Computed values

[r2SCAN] O interstitial near SiO2 on polar-face 4H-SiC, 2.0 Å into the amorphous SiO2 from interface 2, the C face, (000-1), of 4H-SiC against SiO2, bonded to 1 O + 1 Si at charge 0, bonded to 2 Si at charge -2 (remark: one site in one model; its rebonding leaves an atom further out short of a bond; not converged with the cell's size; its depth differs with its charge; the same calculation in HSE06 missed its lab check): effective correlation energy U (charge -1) = 1.31 eV